Computed values

Compound & Symmetry & System & Functional & Spin population summed over all Cl atoms [electrons] & Spin population summed over all O atoms [electrons] & Spin population summed over all Zr atoms [electrons] \\
\hline
monoclinic ZrO$_{2}$ & #14 & O self-interstitial neighboring a substitutional Cl impurity at the O site, defect charge -2, S = 1/2, O position (3 × Zr, d$_{avg}$ = 2.09 Å), ~C1 point symmetry & r2SCAN on HSE06 geometries & 0.01 & 0.27 & 0.71 \\